## ligand redistribution GaF3(g) + Al(C2H5)3(g) → Ga(C2H5)F2(g) + Al(C2H5)2F(g)
ωB97X-D3(BJ) results
reaction entropy change ΔS at 298 K and a pressure of 1 bar: 27.4 J/(mol K)
zero-point energy difference (products minus reactants): 3.9 kJ/mol

## the gas-phase abstraction SiH(CH3)3 + H → SiH(CH2)(CH3)2 + H2
ωB97X-D3(BJ) results
reaction entropy change ΔS at 298 K and a pressure of 1 bar: 34.4 J/(mol K)
zero-point energy difference (products minus reactants): -9.9 kJ/mol

## the gas-phase reaction HfCpCl3 + Si(OH)(CH3)(OSiH3)2 → Hf(OSi(CH3)(OSiH3)2)Cl3 + CpH, second reactant: a molecular model of a silanol beside a methyl; surface modeled: a low-k organosilicate
ωB97X-D3(BJ) results
reaction entropy change ΔS at 298 K and a pressure of 1 bar: -30.4 J/(mol K)
zero-point energy difference (products minus reactants): -0.9 kJ/mol

## gas-phase protolysis WH2Cp2 + N2H4 → WH2(NH2NH)Cp + CpH
ωB97X-D3(BJ) results
reaction entropy change ΔS at 298 K and a pressure of 1 bar: 29.7 J/(mol K)
zero-point energy difference (products minus reactants): -7.8 kJ/mol

## gas-phase conversion of Ga(C2H5)3 to Ga(C2H5)2(SiH3) via silylation by SiH4 with release of C2H6
ωB97X-D3(BJ) results
reaction entropy change ΔS at 298 K and a pressure of 1 bar: 21.3 J/(mol K)
zero-point energy difference (products minus reactants): 8.9 kJ/mol

## ligand redistribution Rh(CH2CHCH2)3(g) + SiH2Cl2(g) → RhH(CH2CHCH2)2(g) + SiHCl2CH2CHCH2(g)
ωB97X-D3(BJ) results
reaction entropy change ΔS at 298 K and a pressure of 1 bar: 36.7 J/(mol K)
zero-point energy difference (products minus reactants): -5.4 kJ/mol

## gas-phase silylation SiH2Cl2 + SiH2Cl2 → SiHCl2SiHCl2 + H2
ωB97X-D3(BJ) results
reaction entropy change ΔS at 298 K and a pressure of 1 bar: -41.6 J/(mol K)
zero-point energy difference (products minus reactants): -15.0 kJ/mol

## gas-phase reaction Ru(chd)(CO)2 + Si(OOH)(OSiH3)3 → RuH(OOSi(OSiH3)3)(chd)(CO)2, second reactant: a molecular model of a hydroperoxide; surface modeled: silica; chd: 1,3-cyclohexadiene
ωB97X-D3(BJ) results
remark: a species has a lower, rearranged form
reaction entropy change ΔS at 298 K and a pressure of 1 bar: -222.5 J/(mol K)
zero-point energy difference (products minus reactants): 0.0 kJ/mol

## gas-phase ligand exchange SiH(N(CH3)2)3 + Al(CH3)3 → Si(CH3)(N(CH3)2)3 + AlH(CH3)2
ωB97X-D3(BJ) results
reaction entropy change ΔS at 298 K and a pressure of 1 bar: -3.3 J/(mol K)
zero-point energy difference (products minus reactants): -1.0 kJ/mol

## the gas-phase abstraction GeCl2 + CH3 → GeCl + CH3Cl
ωB97X-D3(BJ) results
reaction entropy change ΔS at 298 K and a pressure of 1 bar: -10.8 J/(mol K)
zero-point energy difference (products minus reactants): 18.6 kJ/mol

## ligand redistribution MoO2Br2(g) + AlCl3(g) → MoO2BrCl(g) + AlBrCl2(g)
ωB97X-D3(BJ) results
reaction entropy change ΔS at 298 K and a pressure of 1 bar: 15.8 J/(mol K)
zero-point energy difference (products minus reactants): 0.1 kJ/mol

## gas-phase protolysis MoH2Cp2 + HCOOH → MoH(HCOO)Cp2 + H2
ωB97X-D3(BJ) results
reaction entropy change ΔS at 298 K and a pressure of 1 bar: -49.6 J/(mol K)
zero-point energy difference (products minus reactants): -18.0 kJ/mol

## gas-phase reaction HfCp2Cl2 + cyclo[NHSiH2NHSiH2] → Hf(cyclo[NSiH2NHSiH2])Cp2Cl + HCl, second reactant: a molecular model of a silazane ring of two Si; surface modeled: silicon nitride
ωB97X-D3(BJ) results
remark: a structure keeps a stray imaginary mode
reaction entropy change ΔS at 298 K and a pressure of 1 bar: -31.8 J/(mol K)
zero-point energy difference (products minus reactants): -9.5 kJ/mol

## gas-phase abstraction Ir(MeCp)(chd) + OH → Ir(cyclo[CH2CHCHCHCHCH])(MeCp) + H2O, chd: 1,3-cyclohexadiene
ωB97X-D3(BJ) results
reaction entropy change ΔS at 298 K and a pressure of 1 bar: 14.5 J/(mol K)
zero-point energy difference (products minus reactants): -4.6 kJ/mol

## the gas-phase silylation Si(CH3)3(N(CH3)2) + SiH4 → CH3N(CH3)Si(CH3)2SiH3 + CH4
ωB97X-D3(BJ) results
reaction entropy change ΔS at 298 K and a pressure of 1 bar: 4.7 J/(mol K)
zero-point energy difference (products minus reactants): 4.3 kJ/mol

## protolytic elimination of H2 from SiH3N(CH3)2 + HI to form SiH2IN(CH3)2 in the gas phase
ωB97X-D3(BJ) results
reaction entropy change ΔS at 298 K and a pressure of 1 bar: -32.4 J/(mol K)
zero-point energy difference (products minus reactants): -4.1 kJ/mol

## gas-phase reaction SiCl3(CH2CH2CH3) + Si(OCH3)(OSiH3)3 → SiCl2(OCH3)(CH2CH2CH3) + SiCl(OSiH3)3, second reactant: a molecular model of a methoxy group; surface modeled: silica
ωB97X-D3(BJ) results
reaction entropy change ΔS at 298 K and a pressure of 1 bar: 2.4 J/(mol K)
zero-point energy difference (products minus reactants): 0.2 kJ/mol

## addition channel of the gas-phase OsO4 + NH3 reaction leading to OsO2(NH2O)(OH)
ωB97X-D3(BJ) results
reaction entropy change ΔS at 298 K and a pressure of 1 bar: -121.3 J/(mol K)
zero-point energy difference (products minus reactants): 12.1 kJ/mol

## the gas-phase oxidative addition Rh(Me-amd)(CO)2 + HCl → RhH(Me-amd)Cl(CO)2, Me-amd: N,N'-dimethylacetamidinate
ωB97X-D3(BJ) results
remark: a species has a lower, rearranged form; the path may end in a higher isomer of the product
reaction entropy change ΔS at 298 K and a pressure of 1 bar: -162.6 J/(mol K)
zero-point energy difference (products minus reactants): 10.8 kJ/mol

## homogeneous gas reaction SiH2I2 + SiCl2 → SiHCl2SiHI2 (bond insertion)
ωB97X-D3(BJ) results
reaction entropy change ΔS at 298 K and a pressure of 1 bar: -167.5 J/(mol K)
zero-point energy difference (products minus reactants): 6.0 kJ/mol

## the gas-phase reaction CH3CH2SH + SiF(OSiH3)3 → HF + Si(OSiH3)3(SCH2CH3), second reactant: a molecular model of a fluoride; surface modeled: silica
ωB97X-D3(BJ) results
reaction entropy change ΔS at 298 K and a pressure of 1 bar: -38.8 J/(mol K)
zero-point energy difference (products minus reactants): -0.4 kJ/mol

## the gas-phase reaction H2O + Si(O)(OSiH3)2 → Si(OH)2(OSiH3)2, second reactant: a molecular model of a silanone, which is an Si=O; surface modeled: silica
ωB97X-D3(BJ) results
reaction entropy change ΔS at 298 K and a pressure of 1 bar: -138.8 J/(mol K)
zero-point energy difference (products minus reactants): 10.1 kJ/mol

## vapor-phase conversion of TaF5 to Ta(CH3CH(CH3)O)F4 by protonolysis with CH3CH(CH3)OH (byproduct HF)
ωB97X-D3(BJ) results
reaction entropy change ΔS at 298 K and a pressure of 1 bar: -23.2 J/(mol K)
zero-point energy difference (products minus reactants): -6.7 kJ/mol

## gas-phase ligand exchange WOCl4 + Al(N(CH3)2)3 → WO(N(CH3)2)Cl3 + Al(N(CH3)2)2Cl
ωB97X-D3(BJ) results
reaction entropy change ΔS at 298 K and a pressure of 1 bar: 29.5 J/(mol K)
zero-point energy difference (products minus reactants): 1.4 kJ/mol